Simulation summary

TiNiB₆N₆F₆ in P3̄, trigonal
functional: r2SCAN+rVV10
largest atomic magnetic moment: 1.71 μB
μ_0M: 0.00 T
energy gain of the FM state over the most stable alternative spin configuration: -28 meV per magnetic atom

Ni14O13F2 in P-3m1
functional: r2SCAN+U+rVV10
largest atomic magnetic moment: 1.69 μB
μ_0M: 0.00 T
energy gain of the FM state over the most stable alternative spin configuration: -104 meV per magnetic atom

YGeRuO₆ in P312, trigonal
functional: r2SCAN+rVV10
largest atomic magnetic moment: 1.55 μB
μ_0M: 0.00 T
energy gain of the FM state over the most stable alternative spin configuration: -34.7 meV per magnetic atom

Mn4Ni3Cu8Al in P4/mmm
functional: r²SCAN
remark: the magnetic order is undecided
largest atomic magnetic moment: 3.76 μB
μ_0M: 0.00 T
absolute spin polarisation at the Fermi level: 0.00 %
energy gain of the FM state over the most stable alternative spin configuration: -4 meV per magnetic atom

Cu₅Ag₄O₁₀ in C2/m, monoclinic
functional: r²SCAN
remark: the magnetic order is undecided
largest atomic magnetic moment: 0.95 μB
μ_0M: 0.10 T
absolute spin polarisation at the Fermi level: 19 %
energy gain of the FM state over the most stable alternative spin configuration: -1 meV per magnetic atom

PdNi₂Fe₂As₄ in C2/m, monoclinic
functional: r2SCAN+rVV10
largest atomic magnetic moment: 2.52 μB
μ_0M: 0.00 T
absolute spin polarisation at the Fermi level: 0.00 %
energy gain of the FM state over the most stable alternative spin configuration: -18 meV per magnetic atom

Fe₃Ge₂ in P6̄m2, hexagonal
functional: r²SCAN
largest atomic magnetic moment: 2.72 μB
μ_0M: 1.19 T
absolute spin polarisation at the Fermi level: 34 %
energy gain of the FM state over the most stable alternative spin configuration: 46 meV per magnetic atom
experimental value: Fe1.5Ge (alloy, Ni2In type, P63/mmc): saturation moment per atom 0.84 μB

TaOsIr in Imm2
functional: r²SCAN
remark: the magnetic order is undecided
largest atomic magnetic moment: 0.13 μB
μ_0M: 0.04 T
absolute spin polarisation at the Fermi level: 1 %
energy gain of the FM state over the most stable alternative spin configuration: 0.6 meV per magnetic atom

Al₂RuSi in P4/nmm, tetragonal
functional: r²SCAN
largest atomic magnetic moment: 0.49 μB
μ_0M: 0.00 T
absolute spin polarisation at the Fermi level: 0.00 %
energy gain of the FM state over the most stable alternative spin configuration: -11 meV per magnetic atom

GaIr₄FeMn₆ in I4̄m2, tetragonal
functional: r²SCAN
largest atomic magnetic moment: 3.72 μB
μ_0M: 0.27 T
absolute spin polarisation at the Fermi level: 21 %
energy gain of the FM state over the most stable alternative spin configuration: -415 meV per magnetic atom

Co4CuC4 in P-3m1
functional: r²SCAN
largest atomic magnetic moment: 1.95 μB
absolute spin polarisation at the Fermi level: 54 %

RuCrBa₂O₆ in R3̄m, rhombohedral
functional: r²SCAN
largest atomic magnetic moment: 2.17 μB
μ_0M: 0.00 T
energy gain of the FM state over the most stable alternative spin configuration: -340 meV per magnetic atom

Mn₂TmLaC₂ in P4̄m2, tetragonal
functional: r²SCAN
remark: 4f moments left out
largest atomic magnetic moment: 2.85 μB
μ_0M: 0.00 T
absolute spin polarisation at the Fermi level: 0.00 %
energy gain of the FM state over the most stable alternative spin configuration: -112 meV per magnetic atom

V3AlBi in R-3m
functional: r2SCAN+rVV10
remark: the magnetic order is undecided
largest atomic magnetic moment: 0.56 μB
μ_0M: 0.00 T
absolute spin polarisation at the Fermi level: 0.00 %
energy gain of the FM state over the most stable alternative spin configuration: -3 meV per magnetic atom

Ta₄Os₄CuNa₇O₂₄ in R3, rhombohedral
functional: r2SCAN+U
largest atomic magnetic moment: 1.22 μB
μ_0M: 0.00 T
energy gain of the FM state over the most stable alternative spin configuration: -135 meV per magnetic atom

AuFeSr₂S₄ in Pm, monoclinic
functional: r²SCAN
largest atomic magnetic moment: 3.46 μB
μ_0M: 0.00 T
energy gain of the FM state over the most stable alternative spin configuration: -208 meV per magnetic atom

Sc₂FeMnO₆ in P31m, trigonal
functional: r2SCAN+U
remark: the magnetic order is undecided
largest atomic magnetic moment: 3.87 μB
μ_0M: 0.04 T
energy gain of the FM state over the most stable alternative spin configuration: -115 meV per magnetic atom

AlNi₂BiO₆ in Imma, orthorhombic
functional: r2SCAN+U+rVV10
largest atomic magnetic moment: 1.69 μB
μ_0M: 0.20 T
energy gain of the FM state over the most stable alternative spin configuration: -3 meV per magnetic atom

Mg2CoSe3 in Cm
functional: r2SCAN+rVV10
largest atomic magnetic moment: 2.24 μB
μ_0M: 0.00 T
absolute spin polarisation at the Fermi level: 0.00 %
energy gain of the FM state over the most stable alternative spin configuration: -154 meV per magnetic atom

pyroxmangite (manganese(II) metasilicate) in P1̄, triclinic
functional: r2SCAN+U
remark: the magnetic order is undecided
largest atomic magnetic moment: 4.26 μB
μ_0M: 0.00 T
energy gain of the FM state over the most stable alternative spin configuration: -7 meV per magnetic atom

RuY₂O₇ in P1̄, triclinic
functional: r2SCAN+rVV10
largest atomic magnetic moment: 0.41 μB
μ_0M: 0.00 T
energy gain of the FM state over the most stable alternative spin configuration: -1 meV per magnetic atom

Ni6Ir in C2/m
functional: r²SCAN
largest atomic magnetic moment: 0.88 μB
μ_0M: 0.79 T
absolute spin polarisation at the Fermi level: 63 %
energy gain of the FM state over the most stable alternative spin configuration: 21 meV per magnetic atom

Zr₂Ba₅P₃ in P2/m, monoclinic
functional: r²SCAN
remark: the magnetic order is undecided
largest atomic magnetic moment: 0.12 μB
μ_0M: 0.03 T
absolute spin polarisation at the Fermi level: 1 %

TiEuPrO₄ in P2₁/c, monoclinic
functional: r2SCAN+U
remark: 4f moments left out; the magnetic order is undecided
largest atomic magnetic moment: 6.64 μB
μ_0M: 0.82 T
absolute spin polarisation at the Fermi level: 75 %
energy gain of the FM state over the most stable alternative spin configuration: -3 meV per magnetic atom